Task: estimate the HSE06+D3(BJ) result for an ultrathin sheet of Bi2S3 (180°-twisted bilayer, S-on-S stacking).
Answer: electron affinity 5.12 eV